{"formula": "(100) Al3Pt surface", "sg": "Pnma", "case": "d_slab = 13.7 Å", "xc": "PBEsol", "average distance from each atom to its closest neighbor [Å]": 2.504, "slab thickness d between the centres of the outermost atoms [Å]": 12.02, "shortest interatomic contact [Å]": 2.467}
{"formula": "Sr3InAlSi2", "sg": "Imm2", "case": "(010) surface, 4.8 Å film", "xc": "r2SCAN", "average distance from each atom to its closest neighbor [Å]": 2.793, "slab thickness d between the centres of the outermost atoms [Å]": 4.110, "shortest interatomic contact [Å]": 2.489}
{"formula": "(010) double perovskite NbLa2LiO6 surface", "case": "d_slab = 8.6 Å", "xc": "HSE06", "average distance from each atom to its closest neighbor [Å]": 2.010, "slab thickness d between the centres of the outermost atoms [Å]": 7.849, "shortest interatomic contact [Å]": 1.845}
{"formula": "Zn4Au2Zr3", "case": "(001)-cut slab, ~14 Å thick ({10-11} of the parent hexagonal lattice), outermost Zn replaced by Mg", "xc": "PBEsol", "average distance from each atom to its closest neighbor [Å]": 2.672, "thickness d from the bottommost to the topmost atom [Å]": 13.26, "substituent–host nearest-neighbor distance in the film [Å]": 2.719}
{"formula": "(11-20) ordered AlP0.25As0.75 surface", "sg": "P3m1", "case": "d_slab = 6.0 Å", "xc": "HSE06", "average distance from each atom to its closest neighbor [Å]": 2.392, "slab thickness d between the centres of the outermost atoms [Å]": 4.430, "shortest interatomic contact [Å]": 2.302}
{"formula": "Cd6SSe4Te", "sg": "C2", "case": "(100) surface, 12.9 Å film", "xc": "HSE06", "average distance from each atom to its closest neighbor [Å]": 2.602, "slab thickness d between the centres of the outermost atoms [Å]": 11.26, "shortest interatomic contact [Å]": 2.495}
{"formula": "(010) W5V4 surface", "sg": "C2/m", "case": "d_slab = 4.3 Å", "xc": "r2SCAN", "average distance from each atom to its closest neighbor [Å]": 2.508, "slab thickness d between the centres of the outermost atoms [Å]": 2.029, "shortest interatomic contact [Å]": 2.506}
{"formula": "(10-10) SnCoU surface", "sg": "P-62m", "case": "d_slab = 12.0 Å", "xc": "PBEsol", "average distance from each atom to its closest neighbor [Å]": 2.625, "slab thickness d between the centres of the outermost atoms [Å]": 10.40, "shortest interatomic contact [Å]": 2.550}
{"formula": "(11-20) Al4CoRh2Ir surface", "sg": "R-3m", "case": "d_slab = 4.2 Å", "xc": "r2SCAN", "average distance from each atom to its closest neighbor [Å]": 2.522, "slab thickness d between the centres of the outermost atoms [Å]": 2.398, "shortest interatomic contact [Å]": 2.510}
{"formula": "K2CdSiTe4", "case": "(100) film, about 13 Å thick (on the ordered crystal's own axes), with S for the outermost Te", "xc": "PBEsol", "average distance from each atom to its closest neighbor [Å]": 2.704, "thickness d from the bottommost to the topmost atom [Å]": 10.54, "substituent–host nearest-neighbor distance in the film [Å]": 2.145}
{"formula": "(11-20) ordered Cd0.8Hg0.2S0.2Te0.8 surface", "sg": "R3m", "case": "d_slab = 9.0 Å", "xc": "HSE06", "average distance from each atom to its closest neighbor [Å]": 2.699, "slab thickness d between the centres of the outermost atoms [Å]": 7.547, "shortest interatomic contact [Å]": 2.478}
{"formula": "(001) GdLiO2 surface", "sg": "Pnma", "case": "d_slab = 7.9 Å", "xc": "PBEsol", "average distance from each atom to its closest neighbor [Å]": 2.039, "slab thickness d between the centres of the outermost atoms [Å]": 6.261, "shortest interatomic contact [Å]": 1.837}
{"formula": "(100) AgRb2PS4 surface", "sg": "P-1", "case": "d_slab = 11.5 Å", "xc": "HSE06", "average distance from each atom to its closest neighbor [Å]": 2.387, "slab thickness d between the centres of the outermost atoms [Å]": 11.14, "shortest interatomic contact [Å]": 1.988}
{"formula": "(010) Co2P2O7 surface", "sg": "P21/c", "case": "d_slab = 9.7 Å", "xc": "HSE06", "remark": "not the ground state", "average distance from each atom to its closest neighbor [Å]": 1.607, "slab thickness d between the centres of the outermost atoms [Å]": 8.944, "shortest interatomic contact [Å]": 1.507}
{"formula": "(11-20) ZrBaP2 surface", "sg": "R-3m", "case": "d_slab = 3.9 Å", "xc": "r2SCAN", "average distance from each atom to its closest neighbor [Å]": 2.684, "slab thickness d between the centres of the outermost atoms [Å]": 2.539, "shortest interatomic contact [Å]": 2.517}
{"formula": "NbFeGe", "sg": "Pnma", "case": "(010) surface, 3.8 Å film", "xc": "r2SCAN", "average distance from each atom to its closest neighbor [Å]": 2.370, "slab thickness d between the centres of the outermost atoms [Å]": 2.577, "shortest interatomic contact [Å]": 2.307}
{"formula": "(101) In3La5 surface", "sg": "I4/mcm", "case": "d_slab = 13.8 Å", "xc": "r2SCAN", "average distance from each atom to its closest neighbor [Å]": 3.270, "slab thickness d between the centres of the outermost atoms [Å]": 12.24, "shortest interatomic contact [Å]": 3.021}
{"formula": "(110) In2AuPd surface", "sg": "P4/mmm", "case": "d_slab = 9.4 Å", "xc": "r2SCAN", "average distance from each atom to its closest neighbor [Å]": 2.827, "slab thickness d between the centres of the outermost atoms [Å]": 7.398, "shortest interatomic contact [Å]": 2.714}
{"formula": "(010) orthorhombic IrSi surface", "case": "d_slab = 4.9 Å", "xc": "r2SCAN", "average distance from each atom to its closest neighbor [Å]": 2.335, "slab thickness d between the centres of the outermost atoms [Å]": 3.275, "shortest interatomic contact [Å]": 2.312}
{"formula": "Sc5Pd4Al", "sg": "P4/mmm", "case": "(110) surface, 4.6 Å film", "xc": "r2SCAN", "average distance from each atom to its closest neighbor [Å]": 2.666, "slab thickness d between the centres of the outermost atoms [Å]": 2.491, "shortest interatomic contact [Å]": 2.632}
{"formula": "(11-20) KRb2At3 surface", "sg": "P-3m1", "case": "d_slab = 5.2 Å", "xc": "HSE06", "average distance from each atom to its closest neighbor [Å]": 3.558, "slab thickness d between the centres of the outermost atoms [Å]": 2.777, "shortest interatomic contact [Å]": 3.486}
{"formula": "(110) Zn4Ag3Pt surface", "sg": "P4/mmm", "case": "d_slab = 10.2 Å", "xc": "r2SCAN", "average distance from each atom to its closest neighbor [Å]": 2.649, "slab thickness d between the centres of the outermost atoms [Å]": 8.668, "shortest interatomic contact [Å]": 2.545}
{"formula": "(11-20) In2V3HfC2 surface", "sg": "P3m1", "case": "d_slab = 4.6 Å", "xc": "r2SCAN", "average distance from each atom to its closest neighbor [Å]": 2.184, "slab thickness d between the centres of the outermost atoms [Å]": 3.327, "shortest interatomic contact [Å]": 1.891}
{"formula": "SnPb2S3", "case": "(100)-cut slab, parent-cubic {110} orientation, thickness of about 8 Å, with replacement of the outermost lead by cadmium", "xc": "rVV10", "average distance from each atom to its closest neighbor [Å]": 2.672, "thickness d from the bottommost to the topmost atom [Å]": 7.189, "substituent–host nearest-neighbor distance in the film [Å]": 2.587}